Simulation summary

orthorhombic BaO₅Sn₂ (Pbam, orthorhombic) by HSE06 hybrid DFT -> net spin moment 0.00 Bohr magnetons per atom
monoclinic Co₅In₁₁ (P2/m, monoclinic), double counting: fixed, bands: r2scan, kelvin: 600 by r²SCAN+DMFT at 600 K with a fixed double counting, paramagnetic, with an assumed rate for phonons (remark: with mostly assumed scattering) -> electrical resistivity at 600 K from dynamical mean-field theory 223 μΩ-cm, S(600 K) from paramagnetic DMFT -53 μV/K
rhombohedral CdK₆Pb₆Tl₆ (R-3, rhombohedral), temperature: 300 by Boltzmann equation in PET-MAD, on a structure that the potential relaxed and DFT didn't -> κC/(κP + κC) at 300 K (phonon BTE, ML potential) 43.85 %, 4ph share of the total scattering rate of heat-carrying phonons at 300 K (phonon BTE with an ML potential) 16.5 %, phonon MFP at 50% of cumulative κL at 300 K from the Boltzmann transport equation with an MLIP 14.9 nm, MLIP lattice thermal conductivity in the a direction at 300 K from the phonon BTE 0.22 W/m·K, lattice thermal conductivity along the b axis at 300 K from the Boltzmann transport equation with a machine-learning potential 0.22 W/m·K, lattice thermal conductivity κL in the c direction at 300 K from the phonon BTE with a machine learning interatomic potential 0.28 W/m·K
tetragonal ordered ZnTe₀.₂₅S₀.₇₅ (I-42m, tetragonal), (102) slab by r²SCAN+rVV10 -> surface energy γ 0.56 J/m^2
zinc-blende AlSb, gap: HSE06, wavelength: 775, thickness: 500 by r²SCAN with independent particles and HSE06's gap, at 775 nm -> refractive index n at 775 nm (below the direct band gap) 3.35, birefringence Δn at 775 nm for a photon energy below the direct gap 0.000
cubic Cu₂ScZr (Fm-3m, cubic) by r2SCAN meta-GGA -> net spin moment 0.00 Bohr magnetons per atom
rhombohedral N₅Th₄Y (R-3m, rhombohedral) by r²SCAN, quasi-harmonic to first order -> average linear CTE at 300 K (r2SCAN) 7.3 ×10⁻⁶ K⁻¹, linear thermal expansivity α averaged from 300 K to 1000 K using the r2SCAN meta-GGA 8.0 ×10⁻⁶ K⁻¹, r2SCAN-calculated mean Grüneisen constant at 300 K 1.74, αV BT (300 K, r²SCAN) 3.85 MPa/K
LiBF4 (Cmcm) by r²SCAN+rVV10 -> calculated density 2.68 g/cc, formation energy with respect to competing phases -82 meV/atom, E_coh 5.08 eV per atom; vs experiment: LiBF4 (P3121): density 1.967 g/cm³
trigonal Be₁₀N₂O₇ (P3m1, trigonal) by DD-RSH-CAM -> calculated DD-RSH-CAM minimum direct gap minus fundamental gap 1.63 eV
orthorhombic Co₅Ge₅Li₃ScTiV₃ (Imm2, orthorhombic) by r²SCAN+rVV10 -> maximum local magnetic moment 1.73 μ_B, saturation magnetization 0.00 T, abs((N_↑ − N_↓)/(N_↑ + N_↓)) at EF 18 %, ferromagnetic stabilization energy relative to the lowest competing magnetic order -4 meV per magnetic atom
Ti3V2O11 (C2/c), gap: G0W0, wavelength: 248, period: 100, width: 30, height: 150 by r²SCAN+U with the gap of G₀W₀@r²SCAN, with independent particles -> 248 nm refractive index (RI) of the film 2.74, film k at 248 nm 1.74
trigonal I₄Te₃Zn₂ (P-3m1, trigonal) by Meep, on r²SCAN+D4 with the gap of HSE06 -> wire-grid polarizer extinction ratio at 193 nm 33.4 dB, WGP transmittance at 193 nm 27 %
cubic Ge₃K₃PbRb (P-43n, cubic) by r2SCAN meta-GGA -> bulk modulus B 14 GPa
monoclinic B₂HfO₅ (P2₁/c, monoclinic), (11-1) slab by r2SCAN meta-GGA -> surface energy γ 1.15 J/m^2
cubic C₃Lu₂Sc₂ (I2₁3, cubic), (211) slab by r2SCAN meta-GGA (remark: may be polar) -> surface energy γ 1.83 J/m^2
orthorhombic Ba₂Br₅Cs (Cmcm, orthorhombic) by HSE06 hybrid DFT -> calculated direct gap Eg^dir 5.71 eV, calculated electronic band gap Eg with SOC included 5.61 eV, calculated density 3.60 g/cc, formation energy with respect to competing phases 50 meV/atom; vs experiment: Ba2Br5Cs (P21/c): density 4.48 g/cm³ (single crystal, Eu-doped)
tetragonal Al₂BeC₂ (I-42d, tetragonal) by GW (G₀W₀@r²SCAN) -> calculated energy band gap 1.70 eV
AlB2-type B₂Y, (11-21) slab by r2SCAN meta-GGA -> surface energy γ 1.86 J/m^2
parawollastonite-type CdO₃Si by r2SCAN meta-GGA -> net spin moment 0.00 Bohr magnetons per atom
orthorhombic C₂Ga₅GeTa₁₀ (Pmma, orthorhombic), (031) slab by r2SCAN meta-GGA -> surface energy γ 2.39 J/m^2
hexagonal ordered Ba₀.₅Ca₀.₅Au₂ (P6/mmm, hexagonal) by r2SCAN meta-GGA -> E_form -0.79 eV per atom
zinc-blende InSb (F-43m) by HSE06 hybrid DFT -> calculated direct gap Eg^dir 0.26 eV; vs experiment: band gap 0.17 eV (ZnS type, 298 K)
C5A3 (Al₆Ca₅O₁₄) by Boltzmann equation in the hybrid HSE06 -> coherence (tunnelling) conductivity normalised to total κL at 300 K (HSE06 + BTE) 31.90 %, mode-averaged phonon linewidth normalized by frequency at 300 K with the HSE06 hybrid functional 2.4 %
tetragonal Au₄Hf₃Sn₄ (I-42m, tetragonal) by r2SCAN meta-GGA -> net spin moment 0.00 Bohr magnetons per atom
rhombohedral Be₄PoTe₃ (R3m, rhombohedral) by r²SCAN+rVV10 -> E_form -0.37 eV per atom
cubic ordered RaHf₀.₅Ti₀.₅O₃ (Fm-3m, cubic), start: HSE06, carriers: holes by G₀W₀@HSE06, with spin-orbit coupling where it matters, at 300 K -> G0W0 hole density-of-states effective mass 1.93 mₑ
Pb5Ti5O14 (P1) by HSE06 hybrid DFT -> κ_lat (a axis, 300 K, HSE06 BTE) 1.38 W/m·K, b-axis lattice thermal conductivity at 300 K (HSE06, phonon BTE) 1.60 W/m·K, phonon thermal conductivity along c at 300 K from Boltzmann transport calculations with the HSE06 hybrid functional 2.10 W/m·K, Λ at κ_cum/κL = 0.5 (HSE06 phonon BTE, 300 K) 10.9 nm, isotropic average of κl at 300 K in the absence of isotopic disorder (HSE06 Boltzmann transport calculation) 1.71 W/m·K, 4ph share of the total scattering rate of heat-carrying phonons at 300 K (HSE06 phonon BTE) 18.2 %
monoclinic Cs₂CuO₄V (C2/m, monoclinic), temperature: 300 by Boltzmann equation in r²SCAN+U -> mean relative phonon linewidth at 300 K (BTE, r2SCAN+U) 8.50 %
trigonal Ba₁₀O₃₁Ru₆ (P31m, trigonal) by r2SCAN meta-GGA -> calculated energy band gap 0.52 eV
orthorhombic I₂Mg₃Te₂ (Pmn2₁, orthorhombic) by r²SCAN+rVV10 -> maximum electromechanical coupling coefficient k_t² 5.3 %, highest longitudinal piezoelectric charge constant 12.2 pC/N, e33,max 0.35 C/m2, maximum e31,f 0.19 C/m2, maximum longitudinal piezoelectric voltage coefficient 187.0 mV m/N, (e31,f²/ε)_max 0.6 GPa
cubic F₆HfV (Fm-3m, cubic) by r2SCAN meta-GGA -> E_form -3.72 eV per atom
tetragonal Fe₃Mn₄N₈Zn (P-4m2, tetragonal) by r2SCAN meta-GGA -> calculated energy band gap 0.00 eV